BLYP run on FePtPd6 (P4/mmm) finished: average DOS within approximately ±0.2 eV of the Fermi level = 1.078 states/eV per atom, spin polarisation of the electronic states near the Fermi level = -29.32 %, largest local magnetic moment (spin contribution) = 3.220 Bohr magnetons
DFT-PBEsol run on CoPdSi2 (P21) finished: average DOS within approximately ±0.2 eV of the Fermi level = 0.445 states/eV per atom
DFT (r2SCAN) run on TiSeTe (P63mc), constrained to the MoSeTe lattice finished: average DOS within approximately ±0.2 eV of the Fermi level = 0.667 states/eV per atom
DFT-PBEsol run on δ-WN (P-6m2), at 16 GPa finished: average DOS within approximately ±0.2 eV of the Fermi level = 0.464 states/eV per atom, average vF = 7.681 10⁵ m/s
DFT (r2SCAN) run on Cr2Nb2C3 (I4/mmm) finished: average DOS within approximately ±0.2 eV of the Fermi level = 0.558 states/eV per atom, spin polarisation of the electronic states near the Fermi level = 21.51 %, largest local magnetic moment (spin contribution) = 1.957 Bohr magnetons
PBEsol+SOC run on NbSbI (P3m1) finished: average DOS within approximately ±0.2 eV of the Fermi level = 0.936 states/eV per atom, average vF = 3.165 10⁵ m/s
DFT-PBEsol run on TiNiSi2 (P4/mmm), biaxially strained by -0.75% in the (110) plane finished: average DOS within approximately ±0.2 eV of the Fermi level = 0.469 states/eV per atom, average vF = 4.108 10⁵ m/s, strain-induced change in total energy = 1.532 meV per atom, ⟨σ∥⟩ (tension positive) = -2.482 GPa
DFT-PBE run on InPb4Te5 (I4/mmm), uniaxially strained by -3% along [100] (remark: doubtful: the k-mesh, or the interpolation on it, may be too coarse) finished: average DOS within approximately ±0.2 eV of the Fermi level = 0.165 states/eV per atom
DFT-PBE run on Mo2Rh3 (P-3m1), at 10 GPa finished: average DOS within approximately ±0.2 eV of the Fermi level = 1.224 states/eV per atom
RPBE run on GaCrP (P-62m), +1.6% strain along the [1-100] axis, no transverse cell relaxation finished: average DOS within approximately ±0.2 eV of the Fermi level = 0.718 states/eV per atom, spin polarisation of the electronic states near the Fermi level = -3.19 %, largest local magnetic moment (spin contribution) = 0.932 Bohr magnetons
DFT (r2SCAN) run on CoSn (Pm-3m) finished: average DOS within approximately ±0.2 eV of the Fermi level = 0.298 states/eV per atom, average vF = 6.426 10⁵ m/s, spin polarisation of the electronic states near the Fermi level = 40.53 %, arithmetic mean of the Voigt and Reuss shear moduli = 15.54 GPa, E_VRH = 44.91 GPa, elastic stiffness constant C11 = 211.4 GPa
DFT-PBEsol run on CaRuO2S (P4/mmm) finished: average DOS within approximately ±0.2 eV of the Fermi level = 0.526 states/eV per atom